Simulation summary

compound, case, theory, remark, isotropic hyperfine coupling to arsenic-75 [MHz], ⁷⁵As anisotropic HFCC (A∥ − A_iso)/2 [MHz]
gallium arsenide, "V_Ga center, charge -2, spin 1/2, about C3v symmetry, nucleus: As with 4 Ga at 2.45 to 2.48 Å, 4.03 Å from the atom with the most spin, mean of 3 alike", r²SCAN on HSE06 geometries, sensitive to the k-mesh; the isotropic part lacks core polarization; in a test radical the isotropic part was over 25% off the all-electron value, 30.9, 17.3
aluminum nitride, "As_Al center, charge +1, spin 1/2, about Cs symmetry, nucleus: As with 4 N at 1.92 to 2.04 Å, part of the defect, 2.04 Å from the atom with the most spin", DD-PBE0 on HSE06 geometries, this charge is never the stable one; the isotropic part lacks core polarization, 5552, 18.5
silicon, "nearest-neighbor As_Si–Zn_Si pair, charge +1, spin 1, about C3v symmetry, nucleus: As with 3 Si at 2.39 Å and 1 Zn at 2.44 Å, part of the defect, 2.44 Å from the atom with the most spin", r²SCAN on HSE06 geometries, "the ground state is unsure; probably depends on the cell's size; rough, as it's sensitive to the k-mesh; the isotropic part lacks core polarization; in a test radical the isotropic part was over 25% off the all-electron value", -9.20, -1.58
alpha-quartz silica, "nearest-neighbor As_Si–F_O pair, charge +1, spin 1/2, about C1 symmetry, nucleus: As with 3 O at 1.69 to 1.72 Å, part of the defect and with the most spin", DD-PBE0 on HSE06 geometries, this charge is never the stable one; the isotropic part lacks core polarization, 3553, 153